First-principles data

| Formula | System | Functional | Smallest ∠(Cl–Zr–O) [degrees] | Widest Cl–Zr–O angle [degrees] | O–Zr–O valence angle [degrees] |
|---|---|---|---|---|---|
| gaseous ZrCl3(O2CH)⁻ | doublet, anion of: trichloro(formato)zirconium | ωB97X-D3(BJ) | 87 | 143 | 57 |